DFT results

At the DFT-PBEsol level, the (0001) surface of VSn2 (P6422) (4.9 Å film) shows an avg. NN distance r_NN of 2.827 Å, a distance between the top and bottom atomic planes of the slab of 2.707 Å and a smallest interatomic separation of 2.827 Å.

At the DFT-r2SCAN level, the (101) surface of Ni3CuAl2 (P4/mmm) (8.2 Å film) shows an avg. NN distance r_NN of 2.400 Å, a distance between the top and bottom atomic planes of the slab of 7.021 Å and a smallest interatomic separation of 2.312 Å.